Simulation summary

Sr6ZrO8 in Fm-3m, cubic | derived from HSE06, and from the study of doping limits (r2SCAN, against HSE06's band edges) | energy difference between the n-type and p-type doping limits: 3.73 eV
SrSb2S4 in P2_1/c, monoclinic | derived from HSE06, and from the study of doping limits (r2SCAN+rVV10, against HSE06's band edges) | energy difference between the n-type and p-type doping limits: 1.13 eV
AgCu2PS4 in Pmn2_1, orthorhombic | derived from HSE06, and from the study of doping limits (r2SCAN, against HSE06's band edges) | energy difference between the n-type and p-type doping limits: 1.95 eV
ordered Hg0.5Zn0.5Te in I-42d, tetragonal | derived from HSE06, and from the study of doping limits (r2SCAN+rVV10, against HSE06's band edges) | energy difference between the n-type and p-type doping limits: 1.38 eV
Ag2CdZn3Ga2S8 in P1, triclinic | derived from HSE06, and from the study of doping limits (r2SCAN, against HSE06's band edges) | energy difference between the n-type and p-type doping limits: 1.25 eV
Cu2CdSnS4 in I-4 | derived from HSE06, and from the study of doping limits (r2SCAN, against HSE06's band edges) | energy difference between the n-type and p-type doping limits: 0.54 eV
Al2GeSe in I-42d, tetragonal | derived from HSE06, and from the study of doping limits (r2SCAN, against HSE06's band edges) | energy difference between the n-type and p-type doping limits: 1.15 eV
ZnSiSb2 in I-42d, tetragonal | derived from HSE06+D3, and from the study of doping limits (r2SCAN, against HSE06's band edges) | energy difference between the n-type and p-type doping limits: 0.88 eV
CaNd2Te4 in I-42d, tetragonal | derived from HSE06, and from the study of doping limits (r2SCAN+rVV10, against HSE06's band edges) | energy difference between the n-type and p-type doping limits: 0.84 eV
zinc-blende CdSe | derived from HSE06, and from the study of doping limits (r2SCAN, against HSE06's band edges) | energy difference between the n-type and p-type doping limits: 2.65 eV
CdSc2Se4 in Fd-3m, cubic | derived from HSE06, and from the study of doping limits (r2SCAN+rVV10, against HSE06's band edges) | energy difference between the n-type and p-type doping limits: 2.08 eV
SrSiO3 in Pm-3m | derived from HSE06, and from the study of doping limits (r2SCAN, against HSE06's band edges) | energy difference between the n-type and p-type doping limits: 3.38 eV
HgCdTeSe in I2_12_12_1, orthorhombic | derived from HSE06, and from the study of doping limits (r2SCAN+rVV10, against HSE06's band edges) | energy difference between the n-type and p-type doping limits: 1.40 eV
kesterite-type Ag2ZnGeS4 | derived from HSE06, and from the study of doping limits (r2SCAN, against HSE06's band edges) | energy difference between the n-type and p-type doping limits: 1.39 eV
Mg2GeSe4 in Pnma | derived from HSE06, and from the study of doping limits (r2SCAN+rVV10, against HSE06's band edges) | energy difference between the n-type and p-type doping limits: 1.93 eV
TiSn4O10 in P-1, triclinic | derived from HSE06, and from the study of doping limits (r2SCAN, against HSE06's band edges) | energy difference between the n-type and p-type doping limits: 3.40 eV
LuGaO3 in P6_3cm, hexagonal | derived from HSE06, and from the study of doping limits (r2SCAN, against HSE06's band edges) | energy difference between the n-type and p-type doping limits: 3.56 eV
ordered Mg0.5Cd0.5Te in P-4m2, tetragonal | derived from HSE06, and from the study of doping limits (r2SCAN+rVV10, against HSE06's band edges) | energy difference between the n-type and p-type doping limits: 2.20 eV
Ca3Ga2N4 in C2/c, monoclinic | derived from HSE06, and from the study of doping limits (r2SCAN, against HSE06's band edges) | energy difference between the n-type and p-type doping limits: 2.05 eV
ordered MgTe0.75S0.25 in Pmm2, orthorhombic | derived from HSE06, and from the study of doping limits (r2SCAN+rVV10, against HSE06's band edges) | energy difference between the n-type and p-type doping limits: 2.99 eV
ordered InSb0.75P0.25 in Pmm2, orthorhombic | derived from HSE06, and from the study of doping limits (r2SCAN+rVV10, against HSE06's band edges) | energy difference between the n-type and p-type doping limits: 1.67 eV
ZnBeTe2 in P-4m2, tetragonal | derived from HSE06, and from the study of doping limits (r2SCAN+rVV10, against HSE06's band edges) | energy difference between the n-type and p-type doping limits: 2.51 eV
chalcopyrite BeGeAs2 | derived from HSE06, and from the study of doping limits (r2SCAN, against HSE06's band edges) | energy difference between the n-type and p-type doping limits: 1.62 eV
As2Te2S in R-3m, rhombohedral | derived from HSE06, and from the study of doping limits (r2SCAN+rVV10, against HSE06's band edges) | energy difference between the n-type and p-type doping limits: 0.38 eV
AgHg2InTe4 in I-42m, tetragonal | derived from HSE06, and from the study of doping limits (r2SCAN+rVV10, against HSE06's band edges) | energy difference between the n-type and p-type doping limits: 0.45 eV
ordered CdSe0.8S0.2 in P3m1, trigonal | derived from HSE06, and from the study of doping limits (r2SCAN+rVV10, against HSE06's band edges) | energy difference between the n-type and p-type doping limits: 2.59 eV
CaPrAlO4 in Cmcm, orthorhombic | derived from HSE06, and from the study of doping limits (r2SCAN, against HSE06's band edges) | energy difference between the n-type and p-type doping limits: 2.96 eV
PtIn6Ge2O9 in Fm-3m, cubic | derived from HSE06, and from the study of doping limits (r2SCAN, against HSE06's band edges) | energy difference between the n-type and p-type doping limits: 1.84 eV
HgGa4As4S in R3m, rhombohedral | derived from HSE06, and from the study of doping limits (r2SCAN, against HSE06's band edges) | energy difference between the n-type and p-type doping limits: 0.52 eV
Al2GeTe in I-42d, tetragonal | derived from HSE06+D3, and from the study of doping limits (r2SCAN, against HSE06's band edges) | energy difference between the n-type and p-type doping limits: 1.07 eV
In4SnSe8 in R3m, rhombohedral | derived from HSE06, and from the study of doping limits (r2SCAN+rVV10, against HSE06's band edges) | energy difference between the n-type and p-type doping limits: 0.55 eV
BeCdSi2As4 in I-4, tetragonal | derived from HSE06, and from the study of doping limits (r2SCAN, against HSE06's band edges) | energy difference between the n-type and p-type doping limits: 1.19 eV